Task: estimate the r2SCAN ΔSCF on r2SCAN+rVV10 geometries result for a surface Zn atom (bonded to 3 O, and to O of the adsorbate; 1.3 Å below the adsorbate-free surface's top heavy atom) beside reacted H2O2 (split into HO2 (on Zn) and H (on O)) on pristine am-InGaZnO₄ surface (coverage = 0.86/nm2) (remark: its lab check passed, but had no case like this; one small patch, and a learned potential made the glass; its calibration, in a metal, may not carry over; other products may be lower).
Answer: Zn 2p3/2 core-electron binding energy (CEBE) from the adsorbate-free substrate's vacuum level on a scale anchored to one measured line 1027.74 eV

Task: estimate the PBEsol with a finer k-mesh on r2SCAN+rVV10 geometries result for a ferroelectric Pca2_1 HfO₂(001) film sandwiched between Mo(110) electrodes under short-circuit conditions (monodomain film of 8 cation layers, body-centered cubic molybdenum strained to match it, abrupt interfaces, cubic fluorite as the nonpolar reference) (remark: the same calculation in HSE06 missed its lab check).
Answer: electron SBH at the interface on the tail side of the polarization vector 1.75 eV, φ_Bn at the interface where P points from the film into the electrode 1.98 eV, depth of the valence-band maximum below the electrode Fermi level (P away from the interface) 2.65 eV and Schottky barrier for holes Φ_Bp (P toward the contact) 2.42 eV

Q: What does r2SCAN+rVV10 give for the reaction Si-CH3 + NH3 → Si-NH2 + CH4 of one molecule with one Si-CH3 bond in organosilicate glass (SiCOH) with one methyl group to each Si (modelled as Si22C22O33H66) (at one 1.84 Å bond picked as typical, with the attacked Si bonded to 3 O and 1 C, and the leaving C to 3 H and 1 Si at angles of 109°, 111° and 113° to the bond, with the molecule beside it, before it reacts) (remark: the glass is a bond-switching model; other bonds change too)?
A: The atoms-in-molecules (AIM) charge on the Si undergoing attack is 3.15 e, the atoms-in-molecules (AIM) net charge of the leaving carbon is -0.75 e, the net atomic charge of the molecule's N from Bader analysis is -1.30 e and the Bader effective charge of the H atom that undergoes transfer is 0.42 e.

Task: estimate the PBE0-D3(BJ)//ωB97X-D3(BJ) result for the HfH⁺ + Cl + 2e⁻ channel in electron ionization of gaseous HfHCl (remark: not checked against measurements).
Answer: thermochemical threshold at 0 K 12.00 eV

Q: What does r2SCAN give for one impact of a neutral 50 eV Ar atom on bare silicon (100) with p(2×2) dimer buckling (incident along the normal, aimed at a point 0.1 Å from the middle of the widest gap between the top atoms, on a line that passes 2.00 Å from Si 1.4 Å below the top and 0.10 Å from Si 2.7 Å below the top, slab at 0 K, at the moment of the greatest force on the projectile) (remark: not checked against measurements; one trajectory, not a mean)?
A: The system potential energy measured from that of the unperturbed target and the free projectile is 24.20 eV.

Q: What does a collision-limit estimate on CCSD(T)//PBE0-D3(BJ) give for the gas-phase reaction [CuH]2 → 2 CuH (remark: not checked against measurements)?
A: The upper limit of log10 k∞ (k∞ in s⁻¹) at 200 °C is -0.1, the upper limit of log10 k∞ (k∞ in s⁻¹) at 300 °C is 2.5 and the upper limit of log10 k∞ (k∞ in s⁻¹) at 400 °C is 4.4.

Task: estimate the PBEsol ΔSCF on r2SCAN+rVV10 geometries result for an N atom (in C4H13N2OSn; bonded to 2 C and Sn; one of 2 alike) of the adsorbed product of the step O-Sn(NMe2)3* + H2O → O-Sn(NMe2)2(OH)* + HNMe2 (earlier: Sn(NMe2)4 binds at O-H and loses NMe2 as HNMe2) on α-cristobalite SiO2(101) with 4.9 single silanols per nm² (coverage 0.61 per nm²) (remark: its lab check passed, but had no case like this; the product may have lower forms).
Answer: N 1s core-electron binding energy (CEBE) from the adsorbate-free substrate's vacuum level on a scale anchored to one measured line 404.32 eV

Task: estimate the LDA result for vacancy-compensated Mg-doped Pca2₁ Hf₀.₅Zr₀.₅O₂, Mg on 3.12% of cation sites and vacancies on 1.56% of O sites ((111) layer strained biaxially by 0%, random alloy modelled by a single Zr₁₆Hf₁₅MgO₆₃ SQS, no domain walls, long axis as 1 and polarization direction as 3, fluorite taken as the nonpolar reference) (remark: not checked against measurements).
Answer: stiffness tensor element c44 84 GPa, stiffness tensor element c55 87 GPa and stiffness tensor element c66 124 GPa

Q: What does HISS give for the O-site N dopant in amorphous InGaZnO (In/Ga/Zn = 5/1/3) (on a fourfold-coordinated O site with Zn (1.90, 2.10 Å) and In (2.11, 2.15 Å) neighbors in the defect-free host) (remark: a learned potential made the glass; not checked against measurements, and a related check on crystals missed; one site in one model)?
A: The O-vacancy filling reaction energy vs. ½N₂ (q_empty = 0, q_filled = -1, E_F at CBM, favorable below zero) is 0.29 eV and the O-vacancy filling reaction energy vs. ½N₂ (q_empty = +2, q_filled = -1, E_F at CBM, favorable below zero) is -0.37 eV.

Task: estimate the rev-vdW-DF2 result for niobium substituting for tungsten next to one hydrogen adatom in free-standing monolayer 2H-WS₂ (remark: the same atoms are lower as another defect; such values missed their lab check).
Answer: ε(-1/0) − E_v 2.00 eV, E_c − ε(-1/0) -0.13 eV and Fermi-level position of the 0/-1 charge-state transition, with the vacuum level as zero -3.93 eV

Q: What does harmonic transition-state theory on rev-vdW-DF2 give for scission of surface-bound Ti(NH)F₂ into surface-bound TiF₂ and NH on the N/Ti termination of TiN(100) (remark: this method missed its lab check on barriers; the barrier may be too low, as DFT didn't follow the whole path)?
A: The log10 of the rate constant of the forward reaction in s⁻¹ at 200 °C is -14.2, the log10 of the rate constant of the forward reaction in s⁻¹ at 300 °C is -9.6, the log10 of the rate constant of the forward reaction in s⁻¹ at 400 °C is -6.4 and the base-10 logarithm of the per-site reverse rate constant in s⁻¹ at 300 °C and unit coverages is 6.1.

Task: estimate the r2SCAN ΔSCF result for an O atom (of a hydroxyl; neighbours Zn at 2.08 Å (which has 5 O), Zn at 2.10 Å (4 O), In at 2.35 Å (3 O); H at 0.969 Å; 0.97 Å from the defect) at interstitial H (charge -1; as a hydroxyl; nearest metals Zn at 2.3 Å, Zn at 2.5 Å, Zn at 2.6 Å, In at 2.9 Å and Zn at 2.9 Å) in amorphous 1:1:2 indium-gallium-zinc oxide (remark: a learned potential made the glass; it may ionize in a larger cell; metals trap two of the electrons, and in HSE06 such forms are almost never as stable as charge +1; includes a lasting rearrangement of the glass; without the cell's charged background, about 0.2 eV higher per unit of positive charge).
Answer: E_B(O 1s) − ⟨E_B(O 1s, defect-free film)⟩ 1.24 eV